Calculated properties

Calculations on cubic perovskite cesium calcium tribromide (#221) (+1% uniaxial strain along [001]) with r2SCAN yield a strain-induced change in total energy of 0.462 meV/atom and a uniaxial stress (tension positive) of 0.448 GPa.
Calculations on Li2MgSiTe4 (#121) (-2% uniaxial strain along [100]) with r2SCAN+SOC yield a strain-induced change in total energy of 0.837 meV/atom and a uniaxial stress (tension positive) of -0.427 GPa.
With PBEsol+D3(BJ), we obtain for RbBe2F5 (C2) (+6.75% shear strain between [001] and [010]) a strain-induced change in total energy of 3.568 meV/atom and a shear stress τ of 1.269 GPa.
With PBEsol, we obtain for InNaRb2F6 (#87) (+3.6% biaxial strain in the (110) plane, other dimensions held) a strain-induced change in total energy of 10.83 meV/atom and an avg. in-plane stress (+ = tension) of 2.603 GPa.
Calculations on gray elemental selenium (-1% biaxial strain in the (10-10) plane) with rev-vdW-DF2 yield a strain-induced change in total energy of 1.005 meV/atom and an avg. in-plane stress (+ = tension) of -0.601 GPa.
With r2SCAN+SOC, we obtain for Ba4P2O (#64) (-0.5% biaxial strain in the (001) plane) a strain-induced change in total energy of 0.299 meV/atom and an avg. in-plane stress (+ = tension) of -0.303 GPa.
With MEAM (force field), we obtain for L10 PtV (+4.5% biaxial strain in the (100) plane) a strain-induced change in total energy of 79.99 meV/atom and an avg. in-plane stress (+ = tension) of 17.41 GPa.
With SevenNet-l3i5 (machine-learned potential), we obtain for NbTaAsP (#7) (+1.5% biaxial strain in the (010) plane) a strain-induced change in total energy of 8.627 meV/atom and an avg. in-plane stress (+ = tension) of 5.244 GPa.
With EAM (force field), we obtain for NiPt2Fe (#123) (-2.25% uniaxial strain along [001]) a strain-induced change in total energy of 1.013 meV/atom and a uniaxial stress (tension positive) of -1.030 GPa.
With r2SCAN+rVV10, we obtain for HfRhNiCu (Pmmm) (+1.6% biaxial strain in the (001) plane) (remark: doubtful) a strain-induced change in total energy of 6.634 meV/atom.
Calculations on In4Al2AsSb5 (P3m1) (-1% biaxial strain in the (0001) plane) with PET-OMat-S (machine-learned potential) yield a strain-induced change in total energy of 1.897 meV/atom and an avg. in-plane stress (+ = tension) of -0.909 GPa.
With r2SCAN, we obtain for Ir2SbAsSe2 (P21) (-1.5% uniaxial strain along [001]) a strain-induced change in total energy of 3.942 meV/atom and a uniaxial stress (tension positive) of -4.489 GPa.